- Ga3AlPAs3 (space group R3m), under biaxial strain of +1% in the (0001) plane: DFT (PBEsol) hole mass (harmonic mean over directions) 0.138 m_e, energy relative to the unstrained cell 2.104 meV/atom, mean in-plane stress, positive in tension 1.609 GPa
- Ca2TiPtO6 (space group C2/m), under biaxial strain of +1% in the (010) plane: DFT (PBEsol) (remark: doubtful) hole mass (harmonic mean over directions) 2.880 m_e
- cubic perovskite LaAlO3, +1% uniaxial strain parallel to [110]: SCAN hole mass (harmonic mean over directions) 0.916 m_e
- GaSBr, 2D slab, biaxially strained in plane by +1%: vdW-DF-cx hole mass (harmonic mean over directions) 0.460 m_e, energy relative to the unstrained cell 1.656 meV/atom, mean in-plane stress, positive in tension 0.865 N/m